First-principles data

(20$\bar{2}$1)-oriented Ti$_3$Rh$_2$In$_3$ surface (P$\bar{6}$2m, no. 189)
functional: DFT-r2SCAN
E$_{surf}$: 1.56 J m⁻²